Computed values

Compound; Symmetry; System; Method; Result
zinc-blende AlP; F-43m; -; r2SCAN+rVV10; "shear modulus 51 GPa; Young's modulus 129 GPa"
Sr3IrO6; Fddd; -; r2SCAN+rVV10; "density 6.30 g/cm³; energy above competing phases 50 meV/atom; cohesive energy 5.37 eV/atom"
NiLi₂TeO₆; Pnn2; -; r2SCAN+rVV10; volume 9.5 Å³/atom
Na₄GeTe₄; P4̄2₁c; -; r2SCAN+rVV10; net magnetic moment 0.00 μB/atom
Ca4Bi6O13; Amm2; -; r2SCAN meta-GGA; "shear modulus 29 GPa; Young's modulus 76 GPa"
BeLiSb; P6₃mc; -; r2SCAN+rVV10; "shear modulus 52 GPa; Young's modulus 120 GPa"
hübnerite (WMnO₄); -; start: HSE06; G₀W₀@HSE06; "band gap by G0W0 from HSE06 3.98 eV; least direct gap within one spin by G0W0 from HSE06 4.09 eV; splitting of the conduction edge between the spins by G0W0 from HSE06 0.00 eV; splitting of the valence edge between the spins by G0W0 from HSE06 0.00 eV"
Ni4AlSi3; R3; -; r2SCAN meta-GGA; formation energy -0.48 eV/atom
ScNbFe3Ni; R3m; (02-21) surface; r2SCAN meta-GGA; surface energy 2.27 J/m2
(010) AlNdO₃ surface; Cmcm; -; r2SCAN meta-GGA; surface energy 1.18 J/m2
PbAs₂O₆; P3̄1m; -; HSE06 hybrid DFT; "calculated least direct gap 4.24 eV; calculated band gap with spin-orbit coupling 3.67 eV"
Ba2Sc7Hf2In3C3O2; P4mm; -; r2SCAN meta-GGA; bulk modulus 60 GPa